Simulation summary

GeSi11 (R3, rhombohedral), neutral interstitial hydrogen atom, periodic cell with 48 atoms | DD-RSH-CAM (remark: doubtful) | net spin moment of the cell 1 μB
InAl3BAs5 (R3m), Pb substituting for In, 1 in 4 | DFT (LDA) (remark: doubtful) | net spin moment of the cell 0.008 μB | largest spin moment on one atom 0.001 μB
NaH2S2O4 (C2, monoclinic), phosphorus on the sulfur site (3-fold site), 1 of 8 replaced | DFT-PBEsol | net spin moment of the cell 1 μB | largest spin moment on one atom 0.246 μB
breyite (CaSiO3) (P-1), Ta substituting for Ca (site 2 of 3), 1 in 6 | DFT (LDA) | net spin moment of the cell 3 μB | largest spin moment on one atom 2.074 μB